At the r²SCAN-D4//ωB97X-D3(BJ) level, the reactant complex for gas-phase oxidative addition of HI to IrCl3 to give IrHCl3I (S = 1) (remark: not checked against measurements; strong spin-orbit coupling is left out) shows a 298 K enthalpy referenced to the isolated reactants of -70.8 kJ/mol.

At the PW6B95-D3(BJ)//ωB97X-D3(BJ) level, a reaction intermediate of RuF5(g) + Si2Cl6(g) → Ru(SiCl3)F4(g) + SiCl3F(g) (quartet, whose only reacting bonds are the old Ru-F and the new Si-F) (remark: not checked against measurements) shows a 298 K enthalpy referenced to the isolated reactants of -142.0 kJ/mol.

According to PW6B95-D3(BJ)//ωB97X-D3(BJ), the reactant complex of the gas-phase oxidative addition WCp2 + N2H4 → W(NH2)2Cp2 (triplet) (remark: not checked against measurements; strong spin-orbit coupling is left out) has a 298 K enthalpy referenced to the isolated reactants of -16.3 kJ/mol.

According to PW6B95-D3(BJ)//ωB97X-D3(BJ), the product adduct in the gas-phase ligand-exchange reaction of NbCl<sub>5</sub> with Ga(CH<sub>3</sub>)<sub>3</sub> to give Nb(CH<sub>3</sub>)Cl<sub>4</sub> and Ga(CH<sub>3</sub>)<sub>2</sub>Cl (singlet) (remark: not checked against measurements) has a 298 K enthalpy referenced to the isolated reactants of -91.8 kJ/mol.

At the PBE0-D3(BJ)//ωB97X-D3(BJ) level, the reactant complex of the gas-phase protolysis Ti(CH3O)Br3 + CH3OH → Ti(CH3O)2Br2 + HBr (singlet) (remark: not checked against measurements) shows a 298 K enthalpy referenced to the isolated reactants of -51.2 kJ/mol.

At the PBE0-D3(BJ)//ωB97X-D3(BJ) level, the reactant complex of the gas-phase abstraction RhH(CO)4 + Cl → Rh(CO)4 + HCl (doublet) (remark: not checked against measurements) shows a 298 K enthalpy referenced to the isolated reactants of -100.0 kJ/mol.

At the PW6B95-D3(BJ)//ωB97X-D3(BJ) level, the reactant complex of the gas-phase protolysis MoO2(acac)2 + CH3OH → MoO2(CH3O)(acac) + Hacac (singlet; Hacac: acetylacetone (enol), acac: acetylacetonate) (remark: not checked against measurements) shows a 298 K enthalpy referenced to the isolated reactants of -33.0 kJ/mol.

At the r²SCAN-D4//ωB97X-D3(BJ) level, the reactant complex (RC) of the protolysis Al(CH<sub>3</sub>)(OH)Cl(g) + H<sub>2</sub>O(g) → Al(OH)<sub>2</sub>Cl(g) + CH<sub>4</sub>(g) (singlet) (remark: not checked against measurements) shows a 298 K enthalpy referenced to the isolated reactants of -90.5 kJ/mol.

At the PBE0-D3(BJ)//ωB97X-D3(BJ) level, the reactant complex of the gas-phase ligand exchange NiCl2 + SiH2Cl2 → NiHCl + SiHCl3 (triplet) (remark: not checked against measurements) shows a 298 K enthalpy referenced to the isolated reactants of -41.9 kJ/mol.

According to ωB97M-V//ωB97X-D3(BJ), the reactant complex of the gas-phase oxidative addition Ru(Me-amd)2(CO) + N2H4 → Ru(Me-amd)2(NH2)2(CO) (singlet; Me-amd: N,N'-dimethylacetamidinate) (remark: not checked against measurements) has a 298 K enthalpy referenced to the isolated reactants of -121.8 kJ/mol.

According to r²SCAN-D4//ωB97X-D3(BJ), the reactant complex (RC) for the ligand-exchange reaction PtHF<sub>5</sub> + BH<sub>3</sub> → PtH<sub>2</sub>F<sub>4</sub> + BH<sub>2</sub>F in the gas phase (triplet) (remark: not checked against measurements; a species has a lower, rearranged form; strong spin-orbit coupling is left out) has a 298 K enthalpy referenced to the isolated reactants of -274.1 kJ/mol.

According to r²SCAN-D4//ωB97X-D3(BJ), the reactant complex (RC) for the ligand-exchange reaction Sc(C<sub>2</sub>H<sub>5</sub>)Br<sub>2</sub> + Zn(C<sub>2</sub>H<sub>5</sub>)<sub>2</sub> → Sc(C<sub>2</sub>H<sub>5</sub>)<sub>2</sub>Br + Zn(C<sub>2</sub>H<sub>5</sub>)Br in the gas phase (singlet) (remark: not checked against measurements) has a 298 K enthalpy referenced to the isolated reactants of -128.8 kJ/mol.

At the ωB97M-V//ωB97X-D3(BJ) level, the product complex of the gas-phase abstraction Ru(CH2CHCH2)2(cod) + OH → Ru(cyclo[CH2CH2CHCHCH2CHCHCH])(CH2CHCH2)2 + H2O (doublet; cod: 1,5-cyclooctadiene) (remark: not checked against measurements) shows a 298 K enthalpy referenced to the isolated reactants of -120.1 kJ/mol.

At the ωB97M-V//ωB97X-D3(BJ) level, the reactant complex of the gas-phase protolysis WO(NH2)Cl3 + NH3 → WO(NH2)2Cl2 + HCl (singlet) (remark: not checked against measurements) shows a 298 K enthalpy referenced to the isolated reactants of -103.0 kJ/mol.

According to PBE0-D3(BJ)//ωB97X-D3(BJ), an intermediate of the gas-phase ligand exchange Pt(acac)2 + BCl3 → Pt(acac)Cl + BCl2OC(CH3)(CHC(CH3)(O)) (singlet, with both the old and the new bonds; acac: acetylacetonate) (remark: not checked against measurements) has a 298 K enthalpy referenced to the isolated reactants of -30.8 kJ/mol.

At the PW6B95-D3(BJ)//ωB97X-D3(BJ) level, the pre-reactive complex for the protonolysis reaction SiH2I2 + (CH3)2NNH2 → SiHI2NHN(CH3)2 + H2 in the gas phase (S = 0) (remark: not checked against measurements) shows a 298 K enthalpy referenced to the isolated reactants of -29.0 kJ/mol.

According to PW6B95-D3(BJ)//ωB97X-D3(BJ), the product adduct in the gas-phase ligand-exchange reaction of RhF<sub>6</sub> with Ga(CH<sub>3</sub>)<sub>3</sub> to give Rh(CH<sub>3</sub>)F<sub>5</sub> and Ga(CH<sub>3</sub>)<sub>2</sub>F (quartet) (remark: not checked against measurements) has a 298 K enthalpy referenced to the isolated reactants of -495.3 kJ/mol.

According to ωB97M-V//ωB97X-D3(BJ), an intermediate of the gas-phase ligand exchange Hf(N(CH3)2)3Cp + AlH3 → HfH(N(CH3)2)2Cp + AlH2(N(CH3)2) (singlet, with both the old and the new bonds) (remark: not checked against measurements) has a 298 K enthalpy referenced to the isolated reactants of -163.6 kJ/mol.

According to r²SCAN-D4//ωB97X-D3(BJ), the reactant complex of the gas-phase protolysis TaH3Cp2 + HCl → TaH2Cp2Cl + H2 (singlet) (remark: not checked against measurements) has a 298 K enthalpy referenced to the isolated reactants of -33.9 kJ/mol.

According to ωB97M-V//ωB97X-D3(BJ), the reactant complex of the gas-phase ligand exchange Cu(iPr-amd) + SiH2Cl2 → CuH + SiHCl2N(C(CH3)(NCH(CH3)2))(CH(CH3)2) (singlet; iPr-amd: N,N'-diisopropylacetamidinate) (remark: not checked against measurements) has a 298 K enthalpy referenced to the isolated reactants of -87.3 kJ/mol.

At the PW6B95-D3(BJ)//ωB97X-D3(BJ) level, the product adduct in the gas-phase ligand-exchange reaction of GaF<sub>3</sub> with SiCl(CH<sub>3</sub>)<sub>3</sub> to give GaClF<sub>2</sub> and SiF(CH<sub>3</sub>)<sub>3</sub> (singlet) (remark: not checked against measurements) shows a 298 K enthalpy referenced to the isolated reactants of -152.1 kJ/mol.

At the PBE0-D3(BJ)//ωB97X-D3(BJ) level, the reactant complex of the gas-phase abstraction Ru(cymene)(tmm) + CH3 → Ru(cyclo[C(CH(CH2)(CH3))CHCHC(CH3)CHCH])(tmm) + CH4 (doublet; cymene: p-cymene, tmm: trimethylenemethane) (remark: not checked against measurements) shows a 298 K enthalpy referenced to the isolated reactants of -4.9 kJ/mol.

At the r²SCAN-D4//ωB97X-D3(BJ) level, the reactant complex (RC) of the protolysis Ta(CH<sub>3</sub>O)<sub>2</sub>(NH<sub>2</sub>)<sub>3</sub>(g) + NH<sub>3</sub>(g) → Ta(CH<sub>3</sub>O)(NH<sub>2</sub>)<sub>4</sub>(g) + CH<sub>3</sub>OH(g) (singlet) (remark: not checked against measurements) shows a 298 K enthalpy referenced to the isolated reactants of -24.6 kJ/mol.

At the ωB97M-V//ωB97X-D3(BJ) level, the reactant complex of the gas-phase abstraction Sc(N(CH3)2)3 + NH2 → Sc(CH3NCH2)(N(CH3)2)2 + NH3 (doublet) (remark: not checked against measurements) shows a 298 K enthalpy referenced to the isolated reactants of -181.3 kJ/mol.